Calculated properties

Crystal & Case & Method & Remark & log10 of net reaction events per site per second at 150 °C, disregarding competing reactions & log10 of net reaction events per site per second at 250 °C, disregarding competing reactions & log10 of net reaction events per site per second at 350 °C, disregarding competing reactions \\
\hline
amorphous SiO₂ with 4.1×10¹⁴ OH/cm² & reaction [C2H3O2]* + Hf(OiPr)4 → OiPr* + [C2H3O2]Hf(OiPr)3 (Hf(OiPr)4 = tetraisopropoxohafnium) at a full inhibitor layer of acetic acid (bound by AcOH + OH* → C2H3O2* + H2O; 3.4 per nm²), 1.45 nm² cell, gas at 10 Pa & transition-state theory on HSE06-D3(BJ)//r²SCAN+rVV10 & not checked against measurements; an unconfirmed saddle; one patch of a glass that a learned potential made; the slab has a lower form; with estimated vibrations & -0.1 & -1.2 & -2.0 \\